| crystal | symmetry | theory | result |
|---|---|---|---|
| tetragonal Pt4Ag5 | I4/mmm | r²SCAN | volume 16.2 Å³ per atom |
| trigonal Rb6O2Te | P-31m | r2SCAN+rVV10 | energy above competing phases 50 meV/atom |
| tetragonal LiCu2P2 | I4/mmm | r²SCAN | formation energy -0.39 eV per atom |
| tetragonal SrIn6 | P4/nbm | r²SCAN | volume 28.3 Å³ per atom |